{"compound": "2H-MoS₂", "space_group": "P6₃/mmc", "system": "at 2 GPa", "method": "r²SCAN+rVV10", "enthalpy relative to the octahedral (1T) structure [meV/atom]": -290.2}